Calculated properties

According to r²SCAN + SOC, tetragonal Cu$_{2}$ZnGeTe$_{4}$ (space group #121) (r²SCAN geometry) (remark: without dispersion, so weakly bound layers or chains may lie too far apart; its Fermi surface is small, so slight doping could change this greatly; it has a gap, or nearly one, in some functional, so may be no metal) has a resistivity–mean free path product for transport along a, constant-λ approximation of 330 ×10⁻¹⁶ Ω m², a c-axis ρ₀λ figure of merit in the constant-mean-free-path approximation of 364 ×10⁻¹⁶ Ω m² and a ρ·λ (constant-MFP model, with ρ taken as 3/Tr σ) of 341 ×10⁻¹⁶ Ω m². At the PBEsol (partly with r²SCAN force constants) + T-matrix and Boltzmann transport level, a Zn substitutional in elemental silicon-I (charge state 0, 2 unpaired spins, defect concentration 1e20 cm⁻³) (remark: the same calculation in r2SCAN missed its lab check; leaves out scattering by the defect's spin or reorientation; rough, as its electronic state depends on the k-points) shows a mean phonon-defect scattering rate τ⁻¹ at 1 THz from the mass perturbation V$_{M}$ alone of 0.062 ns⁻¹, a mean phonon-defect scattering rate τ⁻¹ at 1.5 THz from the mass perturbation V$_{M}$ alone of 0.38 ns⁻¹, a mean phonon-defect scattering rate τ⁻¹ at 2 THz from the mass perturbation V$_{M}$ alone of 1.7 ns⁻¹, a mean phonon-defect scattering rate τ⁻¹ at 3 THz from the mass perturbation V$_{M}$ alone of 47 ns⁻¹, a mean phonon-defect scattering rate τ⁻¹ at 4 THz from the mass perturbation V$_{M}$ alone of 46 ns⁻¹ and a mean phonon-defect scattering rate τ⁻¹ at 6 THz from the mass perturbation V$_{M}$ alone of 28 ns⁻¹.